Computed values

Compound & Space group & Theory & Result \\
\hline
Zn$_{6}$SSe$_{5}$ & P3m1, No. 156 & PET-OMat-S (machine-learned potential) & bulk elastic modulus 57 GPa \\
Fr2KBr3 & P-3m1 & GGA-PBEsol & highest Γ-point phonon frequency of the simulation cell 119.8 cm^-1 \\